Calculated properties

| formula | system | method | remark | result |
|---|---|---|---|---|
| single interstitial W atom in a-Ti42Si8N50 | relaxed from the largest voids, mean over sites | r2SCAN | this method missed its lab check; a learned potential made the glass; the glass settled further at some sites; single hops understate the barrier to diffusion | barrier of the easiest single hop 1.73 eV; solution energy at the easiest hop's saddle (against bulk W) 2.81 eV |
| SiCl2OC(CH3)(CHC(CH3)(O)) on NiSi(111) terminated by both Ni and Si | - | r2SCAN+rVV10//rev-vdW-DF2 | the same calculation in rev-vdW-DF2 missed its lab check; the surface itself rearranges | formation energy (against CH4(g), H2O(g), SiH4(g), HCl(g) and H2(g)) 0.51 eV |
| free-standing rutile (P42/mnm) TiO2(100) slab with 6 cation layers | 2×2 cell, with 1 NH3 taken up on each face per 54 Å² cell | PBEsol on r2SCAN+rVV10 geometries | not checked against measurements; sensitive to the arrangement of H | magnitude of the difference between its faces' vacuum levels 0.01 eV |
| amorphous WO3 with 4.1 OH per nm² (a model of tungsten's native oxide) | reaction HfCp2Cl2 → Hf(C5H5)2Cl* + Cl* (HfCp2Cl2 = dichlorobis(cyclopentadienyl)hafnium), 1.46 nm² cell | r2SCAN+rVV10 | this method missed its lab check on barriers; a lower path may exist; one patch of a glass that a learned potential made | activation barrier (from the adsorbed state) 0.37 eV; transition-state energy (relative to the separated reactants) -0.64 eV |
| amorphous In-Zn-O with In:Zn = 1:1 | In atom (bonded to 6 O; 3.36 Å from the defect) at an O vacancy holding two H (charge +2; as one H on metal and a hydroxyl; the missing O was bonded to 2 In and 1 Zn; nearest metals Zn at 1.9 Å, In at 2.0 Å, In at 2.3 Å, In at 3.2 Å and In at 3.4 Å) | HSE06 on r2SCAN geometries | such values missed their lab check, which had only other elements; a learned potential made the glass | quadrupole coupling C_Q of ¹¹⁵In -141 MHz |
| bare Mo(110) versus amorphous SiO2 with 4.1 OH per nm² | initial uptake of bis(ethylbenzene)molybdenum after the inhibitor acetylacetone (enol) (100 Pa; a full layer wherever it stays), precursor at 10 Pa | transition-state theory on rev-vdW-DF2//r2SCAN+rVV10 (no better than guessing on published processes) | this method missed its lab check on sticking probabilities; first steps on ideal surfaces, not a film's selectivity; one patch of a glass that a learned potential made; the limits are for a further step that takes 1 s or no time; the slab has a lower form; this approach missed its lab check on selectivity; uptake on Mo(110) is rough; uptake on SiO2 is rough | lower limit of log10 of the uptake rate on Mo(110) over that on SiO2 (150 °C) -15.9; lower limit of log10 of the uptake rate on Mo(110) over that on SiO2 (250 °C) -12.3; lower limit of log10 of the uptake rate on Mo(110) over that on SiO2 (350 °C) -9.8; upper limit of log10 of the uptake rate on Mo(110) over that on SiO2 (150 °C) -13.6; upper limit of log10 of the uptake rate on Mo(110) over that on SiO2 (250 °C) -7.7; upper limit of log10 of the uptake rate on Mo(110) over that on SiO2 (350 °C) -3.8 |
| N,N'-dimethylacetamidine adsorbed on hydroxylated α-Al2O3(0001), with 15.3 bridging OH per nm² | coverage 0.73 per nm², intact | r2SCAN+rVV10 | not checked against measurements | adsorption energy (negative if bound) -0.90 eV |
| gaseous AlH(OtBu) | name: (tert-butoxo)hydridoaluminium | ωB97X-D3(BJ) | - | zero-point energy 3.599 eV |
| monoclinic HfO2(-111) hydroxylated to 2.3 bridged and 2.3 terminal OH groups/nm² | O atom (in C3H9HfO3; bonded to C and Hf) of the adsorbed product of the step O-H* + Hf(OMe)4 → O-Hf(OMe)3* + MeOH, coverage 0.76 per nm² | r2SCAN+rVV10 | the product may have lower forms | bond length O-C 1.39 Å; bond length O-Hf 1.93 Å; height above the adsorbate-free surface's top heavy atom 2.7 Å |
| a single Ti adatom on graphene | - | r2SCAN+rVV10 | - | distance to the nearest C atom (at its lowest site) 2.36 Å; height above the clean surface's outermost atom (at its lowest site) 1.87 Å; Bader charge (at its lowest site) 0.82 e; magnitude of its Hirshfeld spin moment (at its lowest site) 2.63 μB |
| the reaction SiCl2N(C(CH3)(NCH3))(CH3)* → Me-amd* + SiCl2* on Si-terminated IrSi(011) (axes b < a < c) | Me-amd: N,N'-dimethylacetamidinate | harmonic transition-state theory on RPBE//rev-vdW-DF2 | - | log10 of the forward rate constant in s⁻¹ (200 °C) 1.5; log10 of the forward rate constant in s⁻¹ (300 °C) 3.3; log10 of the forward rate constant in s⁻¹ (400 °C) 4.5; log10 of the backward rate constant in s⁻¹ (300 °C, per site at unit coverages) -1.4 |
| substitutional Se on the S site in freestanding GaS monolayer | - | r2SCAN+rVV10 | - | most stable charge with Fermi level in mid gap 0.00 e |
| two-atom system of uncharged Fe and Mo in free space | lowest electronic state found, relative to the separate atoms | scalar-relativistic MP2 | not checked against measurements | interaction energy (0.3 Å apart) 7200.5 eV; interaction energy (0.35 Å apart) 4805.3 eV; interaction energy (0.4 Å apart) 3348.6 eV; interaction energy (0.45 Å apart) 2394.0 eV; interaction energy (0.5 Å apart) 1749.3 eV; interaction energy (0.6 Å apart) 979.3 eV |
| methylated amorphous SiO2 with 2.8 × 10¹⁴ Si-CH3/cm² and 1.4 × 10¹⁴ OH/cm² (SiOCH model) | tetrakis(dimethylamido)hafnium adsorbed, 1.45 nm² cell | optB88-vdW//r2SCAN+rVV10 | not checked against measurements; one patch of a glass that a learned potential made; the slab may have a lower form | molecular adsorption energy (negative if bound) -1.37 eV |
| diamond cubic silicon | Pt-C pair (Pt(Si)–C(i)), charge +1, spin 1/2, about Cs symmetry, nucleus: Pt with 5 Si at 2.40 to 2.68 Å, part of the defect, 3.6 Å from the atom with the most spin | PBEsol on HSE06 geometries | - | net spin on the atom (in its Voronoi cell) 0.010 electrons |
| pyridine adsorbed on bare TiN(100) | coverage 0.86 per nm², intact | vdW-DF2 | - | shortest bond from adsorbate N to surface Ti 2.11 Å |